Simulation summary

O₂ adsorbate on the clean (110) surface of tungsten, coverage 0.88 per nm², reacted: split into 2 × O (on W), 1 O-O bond opened / rev-vdW-DF2 (remark: the same calculation in r2SCAN+rVV10 missed its lab check; other products may be lower) / reactive adsorption energy relative to the gas-phase molecule (negative = exothermic) -8.59 eV
a-Si₃N₄ with an areal density of 4.3 per nm² for NH₂ and 4.3 per nm² for NH, reaction HfI4 → HfI3* + I*, surface cell area 1.16 nm², p = 10 Pa / transition-state theory on optB88-vdW//r2SCAN+rVV10 (remark: r2SCAN+rVV10 missed its lab check on sticking probabilities; includes a surface proton's move; its edge-sharing tetrahedra may be unusually reactive; one patch of a glass that a learned potential made; the product can fall back, so it assumes a further step that takes 1 s; the saddle may be that of another motion; the slab has a lower form; with estimated vibrations) / log10 of the site-normalized net reaction rate in s⁻¹ at 150 °C, with competing channels neglected -7.8 / log10 of the site-normalized net reaction rate in s⁻¹ at 250 °C, with competing channels neglected -4.1 / log10 of the site-normalized net reaction rate in s⁻¹ at 350 °C, with competing channels neglected -1.9 / log10 of the site-normalized net reaction rate in s⁻¹ at 450 °C, with competing channels neglected -1.7
gas-phase ion-pair formation e⁻ + BMe(OEt) → B(OEt)⁺ + CH3⁻ + e⁻ / CCSD(T)//ωB97X-D3(BJ) (remark: not checked against measurements) / thermodynamic threshold (T = 0 K) 11.06 eV
MoCl₄(OH) + Cl⁻ channel of DEA to gaseous MoCl₅(OH) / ωB97M-V//ωB97X-D3(BJ) (remark: not checked against measurements; far from the other functionals) / thermodynamic threshold (T = 0 K) -2.60 eV
FeF(CO)₃⁺ formation via neutral loss of CO from FeF(CO)₄⁺ in the gas phase / ωB97M-V//ωB97X-D3(BJ) (remark: not checked against measurements; far from the other functionals; a ground state's spin is unsure) / ΔE of dissociation at 0 K 0.50 eV
amorphous indium gallium zinc oxide with an atomic ratio of In:Ga:Zn = 1:3:2, Ga atom (neighbours O at 1.81, 1.85 and 1.85 Å; H at 1.64 Å; nearest metal Ga at 3.06 Å; 1.64 Å from the defect) at an O vacancy holding two H (charge 0; as two H on metals; the missing O was bonded to 2 Ga and 1 Zn; nearest metals Ga at 1.7 Å, Zn at 2.0 Å, Ga at 2.0 Å, Ga at 3.1 Å and In at 3.4 Å) / r2SCAN (remark: not checked against measurements; a learned potential made the glass; with the core hole its sign may differ) / initial-state Ga 1s core-level binding energy shift relative to the Ga average in the defect-free film 0.25 eV / initial-state ΔBE(Ga 1s) vs. the same atom without the defect 0.46 eV
monolayer MoS2, with one top S in 16 missing, etch step HF(g) → F (on 1 Mo) + H (on 2 Mo) (HF splitting its H-F bond, starting over Mo and S), 1.40 nm² surface cell / rev-vdW-DF2//r2SCAN+rVV10 (remark: not checked against measurements) / energy barrier from the adsorbed reactants to the transition state 0.49 eV / saddle-point energy relative to the separated-reactant asymptote 0.29 eV / reverse barrier 0.37 eV
bare CoSi2(111), ending in a Si-Co-Si trilayer, surface Si atom (bonded to 3 Co and 2 Si, and to N of the adsorbate; level with the adsorbate-free surface's top heavy atom; one of 2 alike) beside reacted Sn(NMe2)4 (split into C6H18N3Sn (on Co and Si) and C2H6N (on Si)), coverage 0.91 per nm² / r2SCAN ΔSCF on r2SCAN+rVV10 geometries (remark: its lab check passed, but had no case like this; other products may be lower) / EB(Si 2p3/2) (EF = 0, calibrated to one experimental line) 99.42 eV / Si 2p3/2 BE shift from the substrate signal 0.03 eV / initial-state contribution to the substrate-referenced silicon 2p3/2 binding-energy shift 0.05 eV / final-state contribution to the Si 2p3/2 core-level shift relative to the substrate peak -0.02 eV